Computed values

We ran r2SCAN on α-Ga$_2$O$_3$ (R-3c) doped with Nb on 3.12% of the Ga sites (1.3×10²¹ cm⁻³) (periodically doped with neutral impurities, r2SCAN cell parameters from before doping, excluding SOC) (remark: not checked against measurements; dopant states pin the Fermi level, so the carrier count is an estimate) and found that its mean energy of the second-lowest majority-spin Nb d level in the conduction band relative to the VBM is 4.85 eV, its onset of the second-lowest majority-spin Nb d-derived conduction-band level above the VBM is 4.81 eV, its highest energy of the second majority-spin Nb d-like level from the bottom in the conduction band above the top of the valence band is 4.86 eV, its filling fraction of the second-lowest Nb d level in the conduction band for the majority spin is 0.0 % and its fraction on the niobium atom of the second-lowest majority-spin Nb d level in the conduction band is 80 %.